Simulation summary

When a neutral As vacancy in Ga4NP2As (P3m1) (32-atom cell, from the pure elements) is calculated with HSE06 (remark: doubtful: it includes the strain energy of another functional's geometry), the ΔE_f is 2.71 eV.

We ran LDA on vanadium on the Zr site in Zn2Rh3Zr (#164) (1 in 6) and found that its near-Fermi-level density of states (DOS, window half-width ≈ 0.4 eV) is 0.402 states/eV per atom.

When the TeSe (010) surface (#19) (9.9 Å film) is calculated with PBEsol, the calculated E_gap is 0.00 eV. As measured, bulk Se0.5Te0.5 (alloy, P3121) has an optical gap of 0.75 eV (approximate, nominal composition, optical absorption).

When ordered Mg0.25Hg0.75Se0.25Te0.75 (#160) is calculated with r2SCAN, the unit-cell parameter a is 4.571 Å and the unit-cell edge length c is 44.51 Å.

When AuAgV4S8 (#8) is calculated with PBEsol+DMFT, the largest screened d-shell local moment in the paramagnetic phase is 0.471 Bohr magnetons, the highest instantaneous on-site magnetic moment of the d electrons is 1.848 Bohr magnetons and the m*/m_band is 1.538.

When Y5AgIn4 (P4/mmm) is calculated with PBEsol, the incompressibility is 67 GPa.

We ran HSE06+D3(BJ) on In substituting for Sn (site 5 of 5) in Sn5S9Se (P3m1) (1 in 15) (remark: doubtful: the run may have ended in a false, metastable or unconverged electronic or spin state) and found that its calculated max. energy gap near E_F is 1.563 eV and its calculated energy separation between the highest filled and lowest empty states is 0.000 eV.

We ran PBEsol on S substituting for Te (site 1 of 5) in Cd5Zn2Se2Te5 (R3m) (1 in 15) and found that its unit-cell parameter a is 4.385 Å, its unit-cell edge length c is 75.53 Å, its average of the 4 shortest interatomic distances from the doping site is 2.529 Å and its volume change per atom is -1.548 %.

We ran optPBE-vdW on the Pt2Co (001) surface (#63) (5.7 Å film) and found that its calculated E_gap is 0.00 eV.

When the (11-20) surface of BaIr (P63/mmc) (5.3 Å film) is calculated with BEEF-vdW, the calculated E_gap is 0.00 eV.

We ran PBEsol on Sr2MnO3Cl (P4/nmm) and found that its magnetic moment per atom is 0.57 μ_B/atom.

We ran r²SCAN+SOC on SnCdYb (#189) and found that its near-Fermi-level density of states (DOS, window half-width ≈ 0.2 eV) is 3.198 states/eV per atom.

When an Au_Zn center in Al2ZnPtCa (#107) (1 in 9) is calculated with r²SCAN+SOC, the near-Fermi-level density of states (DOS, window half-width ≈ 0.4 eV) is 0.454 states/eV per atom.

When CuFeNb3 (#69) is calculated with PBEsol, the E_form is 0.14 eV/atom.

We ran PBEsol on the FeNi (100) surface (#129) (3.7 Å film) and found that its mean nearest-neighbour distance is 2.336 Å, its film thickness t from the outermost nuclear positions is 2.313 Å and its smallest interatomic separation is 2.269 Å.

We ran r2SCAN on the Heusler InPd2Zr (110) surface (4.6 Å film) and found that its near-Fermi-level density of states (DOS, window half-width ≈ 0.2 eV) is 0.725 states/eV per atom.

When MgCs4P2 (#166) is calculated with PBEsol, the elastic stiffness constant C44 is 3.68 GPa, the frequency of the highest optical mode at Γ in the computed cell is 462.1 cm⁻¹, the Poisson's ratio (Voigt–Reuss–Hill average) is 0.315, the polycrystalline longitudinal sound velocity is 2.480 km/s, the isotropic aggregate V_S is 1.288 km/s and the Debye temperature from elastic wave velocities is 121.6 K.

We ran r2SCAN on the ordered In0.5Ga0.5Sb (110) surface (#26) (11.6 Å film) and found that its CBM depth below vacuum is 3.92 eV.

When the RhIrW2 (110) surface (#123) (5.8 Å film) is calculated with PBEsol, the work function is 4.77 eV.

When Ge substituting for Al (next to 2 Co, 2 Ni and 4 Pt) in CoPt3Ni2Al6 (C2/m) (1 in 12) is calculated with r2SCAN (remark: not the ground state), the near-Fermi-level density of states (DOS, window half-width ≈ 0.4 eV) is 0.343 states/eV per atom, the spin polarization near the Fermi level is -7.36 %, the net spin magnetization integrated over the cell is 3.064 Bohr magnetons and the maximum spin magnetic moment on a single atom is 1.471 Bohr magnetons.

When a V_Co⁰ center (next to 1 Al, 2 Co and 9 Cu) in AlCu7Co4 (#8) (36-atom cell, from the pure elements) is calculated with PET-OMat-S (machine-learned potential), the ΔE_f is 0.77 eV.

We ran r²SCAN+rVV10 on a V_F⁰ center (site 3 of 4) in barium tetrafluorobromate (#82) (44-atom cell) and found that its net spin magnetization integrated over the cell is 1 Bohr magnetons and its maximum spin magnetic moment on a single atom is 0.324 Bohr magnetons.

We ran PBEsol+DMFT on Ca substituting for La in La2Ni2GeAs (P-6m2) (1 in 8) and found that its largest screened d-shell local moment in the paramagnetic phase is 0.091 Bohr magnetons and its highest instantaneous on-site magnetic moment of the d electrons is 1.017 Bohr magnetons.

When In substituting for B in CdB2GeO6 (R-3) (1 in 8) is calculated with r2SCAN, the unit-cell parameter a is 4.789 Å, the unit-cell edge length c is 15.29 Å, the average of the 3 shortest interatomic distances from the doping site is 1.999 Å and the volume change per atom is 4.440 %.